Calculated properties

* monoclinic Y2Rh3AuHg2 (space group Pm): r2SCAN+rVV10 shear modulus 44 GPa, Young's modulus of elasticity 119 GPa
* CuAu-ordered CuInS2 (space group P-4m2): r²SCAN shear modulus 27 GPa, Young's modulus of elasticity 73 GPa
* hexagonal Cr2CAs (space group P63/mmc): GGA-PBEsol shear modulus 71 GPa, Young's modulus of elasticity 193 GPa
* cubic CaCu6O8 (space group Fm-3m): r²SCAN shear modulus 45 GPa, Young's modulus of elasticity 123 GPa
* monoclinic AgAuS (space group P21/m): r2SCAN+rVV10 shear modulus 12 GPa, Young's modulus of elasticity 33 GPa
* rhombohedral MgAl2SiO6 (space group R-3): r²SCAN shear modulus 133 GPa, Young's modulus of elasticity 334 GPa
* tetragonal Sr3NiO5 (space group P4/mmm): r²SCAN shear modulus 55 GPa, Young's modulus of elasticity 143 GPa
* cubic CsMoN2 (space group Fd-3m): r²SCAN shear modulus 31 GPa, Young's modulus of elasticity 85 GPa
* triclinic LuCuO3 (space group P-1): r2SCAN+U shear modulus 66.7 GPa, Young's modulus of elasticity 175 GPa
* tetragonal SiSe2 (space group I-42d): r²SCAN shear modulus 17 GPa, Young's modulus of elasticity 42 GPa
* VMo2 (space group C2/m): r²SCAN shear modulus 101 GPa, Young's modulus of elasticity 267 GPa
* monoclinic Sc6Mn3Ni6RuGa2 (space group C2/m): r²SCAN shear modulus 62 GPa, Young's modulus of elasticity 158 GPa
* triclinic NaNiMn12Fe3W6O36 (space group P1): r2SCAN+U shear modulus 43 GPa, Young's modulus of elasticity 114 GPa
* LiMnC (space group P4/nmm): r²SCAN shear modulus 47 GPa, Young's modulus of elasticity 121 GPa
* hexagonal CuHfO3 (space group P63mc): r2SCAN+U shear modulus 48 GPa, Young's modulus of elasticity 132 GPa
* Cr2W2O9 (space group R-3c): r²SCAN shear modulus 126 GPa, Young's modulus of elasticity 314 GPa
* trigonal PdCrTe2 (space group P-3m1): r²SCAN shear modulus 20 GPa, Young's modulus of elasticity 54 GPa
* orthorhombic PrCuO3 (space group Pnma): r2SCAN+U shear modulus 53 GPa, Young's modulus of elasticity 138 GPa
* trigonal Ba5P2F4 (space group P3m1): r²SCAN shear modulus 13 GPa, Young's modulus of elasticity 35 GPa
* monoclinic W2Mo9MnC6 (space group Cm): r²SCAN shear modulus 148 GPa, Young's modulus of elasticity 380 GPa
* orthorhombic K3OsNb2O6(BO3)2 (space group Amm2): r²SCAN shear modulus 60 GPa, Young's modulus of elasticity 160 GPa
* monoclinic NaVSO3F4 (space group P21/m): r2SCAN+U shear modulus 8 GPa, Young's modulus of elasticity 21 GPa
* cubic Li3TiN2 (space group Ia-3): r²SCAN shear modulus 72 GPa, Young's modulus of elasticity 178 GPa
* La3Rh4Zn4 (space group Immm): r²SCAN shear modulus 22 GPa, Young's modulus of elasticity 61 GPa